H2 dissociation (H2* → 2 H*) on Mo(321) with 3.0 preadsorbed (CH3)3CN per nm², in-plane cell area 1.67 nm² | RPBE//rev-vdW-DF2 (remark: the layer has a lower arrangement that the search missed; the layer rearranges into a higher form than its reference, and a lower one may exist; the search may have missed a lower arrangement of the layer) | E_TS − E(separately adsorbed products): 1.83 eV | transition-state energy referenced to the vapor-phase reactant: 0.39 eV